Relaxed structures from a DFT study of interstitial F in a stack of amorphous Al2O3 between Ru(0001) electrodes

They can include metastable forms and reference structures, such as a clean host or a free molecule. Learned potentials proposed many of the starting structures, and made any amorphous part.

A periodic cell (Al56FO84Ru75), relaxed in r2SCAN:
216
Lattice="9.7515 0 0 0.3751 9.7442 0 0.039 -0.5959 27.3026" pbc="T T T"
Ru 3.334 0.413 0.039
Ru 5.944 1.01 0.048
Ru 8.598 1.694 0.013
Ru 4.014 2.934 0.046
Ru 9.361 4.229 0.002
Ru 0.344 6.822 0.016
Ru 2.916 7.527 0.016
Ru 1.447 2.343 0.066
Ru 2.148 4.975 0.066
Ru 7.103 7.712 1.555
Ru 7.468 0.563 2.037
Ru 6.342 5.144 1.999
Ru 9.674 8.397 2.011
Ru 5.182 9.654 2.048
Ru 0.302 1.225 2.07
Ru 2.943 1.904 2.146
Ru 5.56 2.545 2.096
Ru 8.185 3.19 2.052
Ru 3.695 4.491 2.113
Ru 8.914 5.781 2.057
Ru 1.796 6.454 2.097
Ru 4.428 7.079 2.052
Ru 2.562 9.048 2.062
Ru 1.048 3.832 2.154
F 7.053 7.727 3.517
Ru 3.316 0.414 4.246
Ru 5.948 0.985 4.245
Ru 8.568 1.693 4.234
Ru 4.062 2.982 4.248
Ru 6.668 3.604 4.236
Ru 4.839 5.595 4.242
Ru 9.994 6.894 4.242
Ru 2.912 7.53 4.229
Ru 1.443 2.321 4.269
Ru 9.344 4.283 4.252
Ru 2.185 4.919 4.257
Ru 1.077 9.467 4.256
Ru 7.489 5.976 4.377
Ru 5.32 8.241 4.368
Ru 8.363 8.995 4.36
Ru 4.779 -0.023 6.404
Ru 7.424 0.641 6.428
Ru 0.308 1.247 6.43
Ru 2.924 1.892 6.443
Ru 5.575 2.523 6.387
Ru 8.199 3.194 6.431
Ru 1.046 3.834 6.428
Ru 3.684 4.502 6.4
Ru 6.281 5.098 6.418
Ru 8.963 5.771 6.442
Ru 1.776 6.457 6.37
Ru 4.4 7.051 6.437
Ru 7.046 7.724 6.411
Ru 9.715 8.386 6.442
Ru 2.549 9.057 6.434
Ru 4.06 3.004 8.439
Ru 8.19 8.798 8.442
Ru 3.291 0.362 8.509
Ru 5.874 0.992 8.467
Ru 8.569 1.616 8.483
Ru 1.459 2.316 8.506
Ru 6.653 3.604 8.454
Ru 9.327 4.305 8.519
Ru 2.204 4.955 8.453
Ru 4.795 5.601 8.474
Ru 7.434 6.228 8.462
Ru 0.287 6.877 8.506
Ru 2.88 7.481 8.457
Ru 5.527 8.17 8.471
Ru 1.092 9.465 8.468
O 4.758 -0.077 9.979
O 6.26 3.368 10.349
O 8.651 1.121 10.517
Al 2.692 4.018 10.688
Al 7.844 7.208 10.831
O 1.569 2.508 11.057
Al 9.54 2.487 11.135
O 8.943 4.188 11.12
Al 7.122 4.434 11.385
O 7.292 8.795 11.365
Al 5.26 -0.072 11.694
O 6.598 6.123 11.657
O 3.996 3.637 11.902
Al 7.885 0.475 12.001
O 1.879 5.046 11.976
Al 9.917 5.212 12.229
O 9.101 6.772 12.165
O 6.328 1.205 12.388
O 3.933 1.047 12.454
Al 2.355 1.798 12.47
O 9.134 1.961 12.805
Al 5.345 2.668 12.759
O 4.945 8.444 12.808
O 6.909 3.651 12.942
Al 5.703 6.839 13.029
O 1.625 0.358 13.201
Al 3.119 4.566 13.261
O 9.019 9.242 13.312
O 4.285 5.942 13.483
Al 3.293 -0.295 13.692
O 2.363 2.925 13.797
O 9.48 4.499 13.812
Al 8.765 7.577 13.753
Al 9.752 0.674 14.035
Al 8.187 3.205 14.173
O 7.062 7.199 14.228
O 4.85 3.196 14.419
O 2.351 5.236 14.767
O 10.022 7.004 14.897
O 3.259 8.175 14.957
O 8.55 1.638 15.119
O 3.698 0.734 15.19
Al 0.641 5.226 15.156
Al 3.636 6.399 15.205
Al 3.34 2.502 15.25
O 0.567 -0.133 15.561
O 7.359 4.019 15.601
O 5.28 5.95 15.827
Al 5.568 4.142 15.88
Al 6.655 7.303 16.005
Al 1.243 7.922 16.101
O 1.881 2.325 16.417
O 7.963 8.648 16.418
Al 3.864 9.207 16.381
Al 7.751 0.699 16.469
O 3.975 3.558 16.625
O 9.791 4.764 16.653
O 6.237 1.412 16.837
O 2.583 6.799 16.759
Al 0.896 0.991 16.874
O 5.318 8.35 16.872
Al 8.137 4.588 17.156
O 7.527 6.351 17.342
O 2.145 -0.182 17.591
O 0.476 8.012 17.715
O 9.089 1.181 17.756
Al 2.688 3.096 17.809
O 6.195 3.99 17.802
Al 8.532 7.676 18.1
Al 5.641 2.281 18.159
Al 2.986 6.258 18.354
Al 5.663 7.875 18.54
O 3.913 1.969 18.643
O 4.73 6.359 18.6
O 8.638 3.939 18.836
O 2.553 4.64 18.813
O 1.255 2.555 18.997
O 7.24 8.575 19.016
Al 1.544 8.75 18.975
Al 5.634 4.99 19.149
Al 9.229 2.257 19.213
O 6.625 1.676 19.603
O 2.555 7.43 19.577
O 4.917 8.913 19.721
O 9.053 6.796 19.758
Al 1.663 3.876 20.135
O 10.056 9.163 20.138
Al 8.52 5.138 20.224
O 6.754 5.861 20.16
Al 6.135 0.015 20.254
Al 3.42 1.475 20.256
O 5.028 3.837 20.261
O 2.25 0.161 20.457
Al 3.588 8.248 20.803
Al 6.266 2.884 20.923
O 9.423 1.821 21.031
Al 8.894 8.076 21.039
O 2.697 2.879 21.15
O 7.78 3.815 21.197
O 0.53 4.756 21.152
O 4.814 1.007 21.28
O 7.277 -0.413 21.549
Al 0.726 0.362 21.545
Al 6.289 6.218 21.831
O 4.881 7.315 21.802
O 7.942 6.799 22.268
O 2.589 8.097 22.3
Al 8.424 2.603 22.357
O 6.492 2.367 22.592
O 9.883 8.794 22.568
Al 2.643 2.72 22.884
Al 0.598 4.791 22.942
Al 5.021 0.937 23.044
O 1.649 1.267 23.009
O 5.912 5.055 23.104
Al 7.951 -0.16 23.31
Al 4.113 7.75 23.395
O 4.206 2.427 23.576
O 9.115 3.753 23.557
O 2.136 4.231 23.588
Al 1.453 7.768 23.63
O 3.784 -0.222 23.731
O 8.665 1.39 23.698
O 0.4 6.345 23.702
O 6.29 0.197 23.918
Al 5.648 3.44 23.873
Al 8.466 6.712 23.968
O 2.956 6.748 24.328
O 5.603 7.433 24.386
Al 2.277 0.406 24.457
O 8.274 8.306 24.662
Al 5.908 5.783 24.846
O 1.512 8.941 24.949
Al 8.553 2.687 24.994
Al 2.876 5.124 25.036
O 7.637 5.659 25.038
O 6.797 3.014 25.137
O 4.617 4.587 25.096
Al 6.531 8.762 25.179
O 2.808 1.353 25.83
Ru 7.572 5.514 27.118
Ru 8.356 8.34 27.102
Ru 5.432 7.623 27.208
Ru 1.127 8.851 27.215
Ru 6.714 2.989 27.266
Ru 4.803 4.926 27.288

A periodic cell (Al56FO84Ru75), relaxed in r2SCAN:
216
Lattice="9.7515 0 0 0.3751 9.7442 0 0.039 -0.5959 27.3026" pbc="T T T"
Ru 3.329 0.4 0.029
Ru 8.581 1.685 0.007
Ru 1.432 2.342 0.04
Ru 4.007 2.944 0.028
Ru 2.136 4.985 0.032
Ru 5.51 8.198 0.003
Ru 5.956 1.014 0.051
Ru 6.265 5.102 1.93
Ru 8.18 3.201 2.036
Ru 9.008 5.775 1.984
Ru 7.05 7.812 1.957
Ru 7.45 0.605 2.068
Ru 0.305 1.235 2.075
Ru 2.929 1.902 2.129
Ru 5.554 2.559 2.075
Ru 1.034 3.828 2.125
Ru 3.673 4.491 2.081
Ru 1.812 6.457 2.062
Ru 4.43 7.082 2.067
Ru 9.69 8.392 2.05
Ru 2.549 9.054 2.057
Ru 5.176 9.685 2.063
Ru 7.419 6.229 3.781
Ru 3.3 0.376 4.224
Ru 5.926 1.04 4.228
Ru 8.552 1.703 4.233
Ru 4.066 2.992 4.229
Ru 6.673 3.64 4.189
Ru 9.294 4.296 4.206
Ru 2.179 4.918 4.234
Ru 4.826 5.57 4.194
Ru 0.284 6.877 4.197
Ru 2.938 7.54 4.204
Ru 5.573 8.182 4.189
Ru 8.186 8.824 4.194
Ru 1.044 9.464 4.248
Ru 1.429 2.329 4.263
F 7.431 6.276 5.729
Ru 4.757 -0.062 6.333
Ru 1.819 6.474 6.34
Ru 7.451 0.63 6.382
Ru 0.297 1.247 6.406
Ru 2.926 1.881 6.409
Ru 5.586 2.513 6.387
Ru 8.18 3.244 6.43
Ru 1.033 3.811 6.432
Ru 3.652 4.511 6.372
Ru 4.472 7.08 6.404
Ru 9.655 8.365 6.418
Ru 2.555 9.056 6.401
Ru 6.141 4.963 6.522
Ru 9.175 5.719 6.552
Ru 6.978 8.007 6.605
Ru 5.88 0.984 8.446
Ru 4.04 2.986 8.411
Ru 2.903 7.49 8.438
Ru 1.104 9.468 8.446
Ru 3.278 0.376 8.487
Ru 8.573 1.644 8.476
Ru 1.471 2.275 8.488
Ru 6.632 3.543 8.501
Ru 2.201 4.955 8.458
Ru 4.765 5.65 8.504
Ru 7.442 6.226 8.478
Ru 0.316 6.91 8.546
Ru 8.262 8.829 8.532
Ru 9.343 4.276 8.581
Ru 5.478 8.118 8.588
O 4.757 -0.045 9.957
O 6.296 3.344 10.401
O 8.662 1.108 10.511
Al 2.696 4.024 10.687
Al 7.851 7.22 10.81
O 1.578 2.513 11.055
Al 9.55 2.477 11.125
O 8.964 4.186 11.111
Al 7.148 4.45 11.397
O 7.293 8.807 11.358
Al 5.265 -0.056 11.686
O 6.614 6.133 11.657
O 4.008 3.646 11.892
Al 7.891 0.485 12.005
O 1.894 5.054 11.977
Al 9.932 5.216 12.225
O 9.107 6.771 12.156
O 3.932 1.045 12.438
O 6.332 1.215 12.393
Al 2.359 1.798 12.466
Al 5.367 2.692 12.743
O 9.136 1.955 12.797
O 4.953 8.45 12.792
O 6.929 3.67 12.954
Al 5.711 6.848 13.021
O 1.629 0.358 13.199
Al 3.137 4.566 13.26
O 9.02 9.241 13.311
O 4.296 5.949 13.479
Al 3.303 -0.293 13.681
Al 8.768 7.574 13.744
O 2.371 2.927 13.789
O 9.494 4.498 13.807
Al 9.757 0.671 14.032
Al 8.199 3.211 14.18
O 7.066 7.204 14.227
O 4.853 3.212 14.406
O 2.365 5.235 14.767
O 10.024 7.002 14.893
O 3.28 8.177 14.945
O 8.563 1.641 15.118
O 3.706 0.737 15.181
Al 3.348 2.504 15.242
Al 0.654 5.225 15.152
Al 3.645 6.405 15.198
O 0.572 -0.137 15.558
O 7.366 4.02 15.608
O 5.285 5.952 15.829
Al 5.574 4.145 15.88
Al 6.66 7.308 16.005
Al 1.23 7.92 16.106
O 1.887 2.327 16.41
O 7.966 8.654 16.424
Al 3.864 9.208 16.372
Al 7.756 0.704 16.469
O 3.987 3.547 16.622
O 9.799 4.766 16.648
O 6.244 1.421 16.833
O 2.583 6.81 16.751
Al 0.901 0.993 16.868
O 5.32 8.356 16.87
Al 8.146 4.596 17.157
O 7.533 6.355 17.341
O 2.146 -0.179 17.588
O 0.473 8.016 17.72
O 9.096 1.185 17.754
Al 2.693 3.096 17.805
O 6.195 3.994 17.81
Al 8.529 7.682 18.11
Al 5.639 2.284 18.155
Al 2.984 6.264 18.347
Al 5.656 7.884 18.539
O 3.914 1.97 18.646
O 4.728 6.366 18.6
O 8.644 3.945 18.833
O 2.558 4.643 18.804
O 1.259 2.561 18.991
O 7.233 8.577 19.023
Al 1.54 8.758 18.978
Al 9.236 2.264 19.208
Al 5.63 4.995 19.154
O 6.611 1.675 19.607
O 2.547 7.43 19.573
O 4.906 8.922 19.717
O 9.049 6.8 19.762
Al 1.67 3.882 20.13
O 10.045 9.163 20.142
Al 8.518 5.141 20.224
O 6.753 5.864 20.164
Al 6.126 0.015 20.263
Al 3.418 1.467 20.256
O 5.022 3.847 20.271
O 2.238 0.159 20.452
Al 3.581 8.244 20.799
Al 6.262 2.889 20.921
O 9.422 1.824 21.026
O 2.695 2.876 21.145
O 0.532 4.759 21.147
Al 8.89 8.074 21.051
O 7.778 3.812 21.189
O 4.804 0.999 21.291
Al 0.716 0.364 21.544
O 7.261 -0.421 21.566
Al 6.293 6.225 21.836
O 4.87 7.305 21.785
Al 8.421 2.605 22.349
O 7.955 6.786 22.273
O 2.585 8.094 22.299
O 6.487 2.366 22.588
O 9.882 8.8 22.573
Al 2.643 2.723 22.878
Al 0.593 4.799 22.935
O 1.646 1.271 23.007
Al 5.023 0.938 23.056
O 5.938 5.058 23.11
Al 7.94 -0.159 23.325
Al 4.116 7.75 23.385
O 9.107 3.763 23.549
O 4.203 2.433 23.578
O 2.136 4.239 23.573
Al 1.445 7.775 23.631
O 3.78 -0.223 23.729
O 8.663 1.395 23.69
O 0.399 6.347 23.712
Al 5.647 3.45 23.863
O 6.286 0.22 23.962
Al 8.458 6.705 23.988
O 2.959 6.764 24.339
O 5.626 7.433 24.329
Al 2.274 0.404 24.448
O 8.266 8.306 24.653
Al 5.914 5.798 24.855
Al 8.55 2.689 24.981
Al 2.871 5.132 25.019
O 1.507 8.944 24.955
O 6.798 3.036 25.125
O 4.616 4.604 25.084
O 7.636 5.691 25.109
Al 6.534 8.732 25.184
O 2.81 1.338 25.828
Ru 6.719 2.991 27.23
Ru 7.532 5.667 27.232
Ru 8.272 8.275 27.247
Ru 1.116 8.862 27.214
Ru 9.399 3.633 27.272
Ru 4.793 4.955 27.258
Ru 0.381 6.261 27.291
Ru 2.976 6.957 27.295

A periodic cell (Al56FO84Ru75), relaxed in r2SCAN:
216
Lattice="9.7515 0 0 0.3751 9.7442 0 0.039 -0.5959 27.3026" pbc="T T T"
Ru 3.323 0.406 0.027
Ru 5.925 1.022 0.032
Ru 1.423 2.352 0.035
Ru 3.994 2.948 0.012
Ru 9.336 4.267 0.001
Ru 2.128 4.975 0.015
Ru 0.325 6.845 0.012
Ru 5.525 8.203 0.035
Ru 7.428 0.651 2.019
Ru 8.172 3.211 2.028
Ru 6.278 5.131 1.957
Ru 1.845 6.453 2.017
Ru 7.055 7.762 2.023
Ru 9.699 8.413 2.034
Ru 2.551 9.064 2.049
Ru 0.303 1.249 2.064
Ru 2.921 1.911 2.124
Ru 5.533 2.567 2.059
Ru 1.022 3.839 2.123
Ru 3.66 4.485 2.075
Ru 8.935 5.8 2.056
Ru 4.426 7.089 2.061
Ru 5.175 9.695 2.066
Ru 7.225 6.053 4.057
Ru 0.553 6.827 4.078
Ru 8.137 9.091 4.091
Ru 3.3 0.385 4.231
Ru 5.924 1.047 4.225
Ru 8.541 1.718 4.209
Ru 4.047 2.983 4.223
Ru 6.656 3.634 4.198
Ru 9.292 4.319 4.236
Ru 2.174 4.927 4.232
Ru 4.802 5.564 4.206
Ru 2.95 7.547 4.206
Ru 5.587 8.185 4.217
Ru 1.055 9.479 4.244
Ru 1.429 2.337 4.267
F 8.541 7.293 5.021
Ru 4.793 -0.049 6.345
Ru 7.428 0.605 6.393
Ru 0.297 1.251 6.419
Ru 2.927 1.896 6.415
Ru 5.576 2.555 6.362
Ru 8.192 3.205 6.411
Ru 1.032 3.853 6.426
Ru 3.669 4.511 6.367
Ru 6.318 5.161 6.361
Ru 1.757 6.471 6.371
Ru 4.422 7.104 6.387
Ru 2.543 9.064 6.418
Ru 8.954 5.696 6.56
Ru 6.944 7.775 6.573
Ru 9.741 8.467 6.558
Ru 5.88 1.014 8.427
Ru 4.052 3.013 8.398
Ru 6.644 3.626 8.428
Ru 2.214 4.964 8.449
Ru 4.785 5.626 8.417
Ru 2.89 7.497 8.444
Ru 3.308 0.38 8.48
Ru 8.562 1.63 8.472
Ru 1.465 2.322 8.496
Ru 9.336 4.314 8.546
Ru 7.419 6.207 8.509
Ru 0.314 6.868 8.545
Ru 5.488 8.178 8.517
Ru 8.174 8.842 8.511
Ru 1.119 9.493 8.485
O 4.769 -0.038 9.969
O 6.288 3.366 10.329
O 8.667 1.106 10.509
Al 2.71 4.009 10.684
Al 7.867 7.208 10.842
O 1.588 2.499 11.054
Al 9.558 2.47 11.127
O 8.959 4.17 11.122
Al 7.134 4.422 11.385
O 7.311 8.801 11.353
Al 5.279 -0.065 11.684
O 6.619 6.117 11.658
O 4.013 3.636 11.9
Al 7.906 0.479 12.006
O 1.891 5.038 11.97
Al 9.929 5.199 12.23
O 9.117 6.763 12.174
O 6.346 1.204 12.389
O 3.955 1.057 12.464
Al 2.37 1.796 12.473
O 9.146 1.941 12.797
Al 5.35 2.657 12.768
O 4.959 8.445 12.786
O 6.917 3.644 12.944
Al 5.712 6.838 13.021
O 1.643 0.353 13.202
Al 3.132 4.564 13.258
O 9.029 9.232 13.314
O 4.297 5.94 13.48
Al 3.316 -0.297 13.691
O 2.373 2.926 13.796
O 9.49 4.486 13.814
Al 8.769 7.569 13.759
Al 9.765 0.663 14.035
Al 8.191 3.202 14.18
O 7.064 7.2 14.229
O 4.858 3.194 14.426
O 2.359 5.238 14.762
O 10.018 6.993 14.907
O 3.299 8.171 14.945
O 8.56 1.632 15.117
O 3.704 0.734 15.195
Al 0.651 5.216 15.157
Al 3.645 6.4 15.2
Al 3.345 2.5 15.253
O 0.577 -0.145 15.562
O 7.365 4.016 15.608
O 5.284 5.947 15.832
Al 5.572 4.139 15.891
Al 6.656 7.303 16.01
Al 1.218 7.911 16.121
O 1.882 2.321 16.416
O 7.964 8.649 16.423
Al 3.861 9.199 16.38
Al 7.753 0.699 16.471
O 3.973 3.557 16.628
O 9.8 4.758 16.656
O 6.243 1.42 16.839
O 2.579 6.809 16.754
Al 0.899 0.986 16.875
O 5.319 8.35 16.877
Al 8.145 4.59 17.16
O 7.532 6.349 17.345
O 2.143 -0.185 17.596
O 0.467 8.013 17.732
O 9.092 1.179 17.756
Al 2.686 3.093 17.811
O 6.19 3.989 17.81
Al 8.524 7.674 18.12
Al 5.639 2.278 18.165
Al 2.98 6.258 18.35
Al 5.651 7.878 18.546
O 3.91 1.964 18.646
O 4.724 6.358 18.603
O 8.637 3.939 18.838
O 2.55 4.64 18.811
O 1.253 2.555 18.995
O 7.228 8.572 19.025
Al 1.54 8.756 18.989
Al 9.229 2.257 19.213
Al 5.628 4.989 19.157
O 6.615 1.667 19.611
O 2.545 7.424 19.577
O 4.903 8.916 19.725
O 9.044 6.794 19.769
Al 1.662 3.874 20.135
O 10.04 9.158 20.148
Al 8.513 5.135 20.232
O 6.748 5.858 20.17
Al 6.124 0.008 20.268
Al 3.415 1.46 20.257
O 5.022 3.834 20.267
O 2.234 0.152 20.456
Al 3.578 8.235 20.806
Al 6.259 2.879 20.928
O 9.417 1.82 21.03
O 2.693 2.869 21.145
Al 8.889 8.066 21.061
O 7.774 3.806 21.197
O 0.524 4.752 21.152
O 4.805 0.999 21.292
Al 0.711 0.361 21.549
O 7.256 -0.431 21.571
Al 6.291 6.22 21.845
O 4.867 7.297 21.791
O 7.954 6.776 22.282
O 2.58 8.082 22.303
Al 8.419 2.6 22.357
O 6.487 2.359 22.595
O 9.878 8.793 22.577
Al 2.642 2.717 22.879
Al 0.589 4.792 22.941
O 1.642 1.266 23.006
Al 5.019 0.933 23.059
O 5.937 5.051 23.116
Al 7.935 -0.167 23.331
Al 4.112 7.744 23.39
O 4.202 2.429 23.579
O 9.107 3.754 23.561
O 2.137 4.236 23.567
Al 1.44 7.768 23.637
O 3.774 -0.228 23.727
O 8.661 1.386 23.693
O 0.395 6.339 23.719
Al 5.648 3.443 23.871
O 6.28 0.214 23.966
Al 8.455 6.697 24.001
O 2.957 6.76 24.348
O 5.622 7.425 24.334
Al 2.267 0.397 24.449
O 8.259 8.301 24.657
Al 5.911 5.792 24.863
Al 8.552 2.674 24.992
Al 2.871 5.122 25.017
O 1.5 8.94 24.957
O 6.801 3.035 25.134
O 4.615 4.597 25.09
O 7.63 5.687 25.125
Al 6.527 8.724 25.188
O 2.798 1.345 25.818
Ru 6.711 3.008 27.241
Ru 1.099 8.863 27.228
Ru 8.627 1.101 27.294
Ru 4.795 4.956 27.264
Ru 7.526 5.674 27.255
Ru 2.974 6.968 27.282
Ru 8.249 8.274 27.265
